Simulation summary

## BaCaNiSbO6 (space group F-43m)
PBEsol results
highest Γ-point phonon frequency of the simulation cell: 683.7 cm-1

## TeSe2 (space group C2), -1% uniaxial strain along [010]
rVV10 results
remark: doubtful: it relaxed to a cell whose proportions differ from the given one's by over 8%
wavenumber of the lowest-lying optical phonon at the Brillouin zone centre (negative if imaginary): 97.07 cm-1